When Y-doped polar orthorhombic ZrO2 (Pca2₁) with Y on 12.5% of cation sites and charge-compensating vacancies on 3.12% of O sites ((001) film, equibiaxial strain -2%, one SQS realization, cell contents Zr28Y4O62) is calculated with DFT (PBEsol) (remark: not checked against measurements; a more distorted form of the stress-free polar phase is lower), the average ion-clamped dielectric constant ε_∞ is 5.30.
When (Al, P) co-doped monoclinic Hf0.5Zr0.5O2 (P21/c) with 3.12% Al and 3.12% P on the cation sites (fully relaxed, single Hf15Zr15AlPO64 SQS) is calculated with DFT (r2SCAN) (remark: not checked against measurements), the average ion-clamped dielectric constant ε_∞ is 4.58.
We ran DFT (r2SCAN) on the P21/c monoclinic phase of Hf0.75Zr0.25O2 with Si dopants occupying 6.25% of cation sites (fully relaxed, single Hf23Zr7Si2O64 SQS) (remark: not checked against measurements) and found that its average ion-clamped dielectric constant ε_∞ is 4.52.
When monoclinic (P21/c) ZrO2 with Si on 3.12% of the cation sites and Sn on 3.12% of the cation sites (stress-free, one quasi-random Zr30SiSnO64 cell) is calculated with DFT (PBEsol) (remark: not checked against measurements), the average ion-clamped dielectric constant ε_∞ is 5.22.